Simulation summary

r²SCAN gives spinel CdSc2Se4 an elastic shear modulus of 22 GPa and a tensile modulus of 59 GPa.
r²SCAN predicts that ScGa2 [Cmmm, #65] has a magnetization M of 0.00 μB/atom.
r2SCAN+rVV10 predicts that Mg3In5 [I4/mmm, #139] has a crystal density of 5.80 g/cm^3, a formation energy ΔE_cp relative to the most competing phases of 14 meV per atom, an atomization energy per atom of 2.43 eV atom⁻¹ and a density of states at the Fermi energy of 0.36 per eV per atom.
r2SCAN+rVV10 gives the (1 0 1) facet of InAsS4 [I-4, #82] (remark: may be polar) a surface energy per unit area of 0.46 J/m^2.
HSE gives SrInAlTe4 [I222, #23] a computed band-gap energy of 1.81 eV.
the study of a defect (r2SCAN, against HSE06's band edges, with one trapped carrier's self-interaction removed) predicts that Cl at an interstitial site in Y3Si6N11 [P4bm, #100] has a defect formation energy (DFE) with E_F at the center of the band gap, under defect-favoring growth conditions of 2.98 eV and a formation energy of interstitial Cl at mid-gap, referenced to elemental Cl of 0.54 eV.
r²SCAN gives SrAg2Au [I4/mmm] a volume per atom of 22.0 Å3/atom.
r²SCAN predicts that the (01-12) facet of dolomite-type CaSn(BO3)2 has an IP of 7.68 eV.
evGW0 predicts that ZnAlON [Pmc21, #26] has a computed band-gap energy of 4.36 eV.
Experimentally, BaSi2 (orthorhombic BaSi2 type, Pnma) has a density of 3.54 g/cm³. r²SCAN gives BaSi2 [P6/mmm, #191] a crystal density of 4.25 g/cm^3, a formation energy ΔE_cp relative to the most competing phases of 63 meV per atom, an atomization energy per atom of 4.18 eV atom⁻¹ and a density of states at the Fermi energy of 0.62 per eV per atom.
r2SCAN+U gives Lu7ZrW8O32 [P1, #1] a magnetization M of 0.10 μB/atom.
r²SCAN predicts that SrPd2Ga2 [P4/nmm, #129] has a crystal density of 7.33 g/cm^3, a formation energy ΔE_cp relative to the most competing phases of 19 meV per atom, an atomization energy per atom of 3.89 eV atom⁻¹ and a density of states at the Fermi energy of 0.48 per eV per atom.